DFT results

Within DFT (r2SCAN), orthorhombic Cu3Au3As2 (Fmmm) (remark: doubtful) is found to have a direction-averaged optical dielectric constant of 10.40 and an orientationally averaged refractive index in the long-wavelength limit of 3.224.